Simulation summary

triclinic UO₂(SO₄) (#2); r2SCAN+rVV10; ΔHf -2.36 eV per atom; vs experiment: UO2(SO4) (phase not stated): formation enthalpy -1845.1 kJ/mol, or -2.3904 eV/atom (298.15 K)
tetragonal UCo₂B₂ (#139), dilute Cu impurity; GGA-PBEsol; dilute heat of solution of Cu 1.11 eV; heat of solution of copper at its solubility limit 1.11 eV; V(cell with one Cu solute) − V(pristine cell) 0.9 Å³; ΔH_sol(saturation) − ΔH_sol(elemental reference) 0.00 eV